- low quartz (silica), P(Si)-B(Si), in its lowest form at each charge: r2SCAN (remark: the supercell may bias an open shell's anisotropy; not checked against measurements) slope of the formation energy with tensile biaxial strain in the (001) plane (charge +1, Fermi level at the valence band top) 99 meV/%, slope of the formation energy with tensile strain under uniaxial stress along [100] (charge +1, Fermi level at the valence band top, minimum over orientations) 27 meV/%, slope of the formation energy with tensile strain under uniaxial stress along [100] (charge +1, Fermi level at the valence band top, maximum over orientations) 57 meV/%
- clean TiSi2(001) with the C54 structure, reaction Hf(NMe2)4 → C8H23HfN4* + H* (by C-H scission; Hf(NMe2)4 = tetrakis(dimethylamido)hafnium) at a full inhibitor layer of butanethiol (bound by BuSH → C4H9S* + H*; 5.1 per nm²), less one molecule per cell,, 1.57 nm² cell, gas at 10 Pa: transition-state theory on optB88-vdW//r²SCAN+rVV10 (remark: not checked against measurements; an unconfirmed saddle; the slab has a lower form; with estimated vibrations) log10 of the rate constant of the reaction from the adsorbed state in s⁻¹ (250 °C) -12.8
- transition state for formation of In(SiHCl2)(CH3)2 and CH4 from In(CH3)3 and SiH2Cl2 by homogeneous vapor-phase silylation, singlet path: ωB97X-D3(BJ) H-C distance (forming bond) 1.54 Å, H-C Mayer bond order (forming bond) 0.35
- adsorbed SiCl4 on the clean p(2×2)-reconstructed Si0.5Ge0.5(100) surface with buckled dimers, coverage 0.82 per nm², intact: r²SCAN+rVV10 (remark: one random arrangement of the alloy; at best metastable, as a reacted form is lower in r2SCAN+rVV10) deformation energy of the surface 0.00 eV, deformation energy of the adsorbate 0.00 eV, interaction energy of the deformed adsorbate and surface -0.45 eV, nonlocal dispersion term of the adsorption energy -0.32 eV, zero-point energy change on adsorption 0.01 eV, highest harmonic wavenumber of the adsorbate 618 cm-1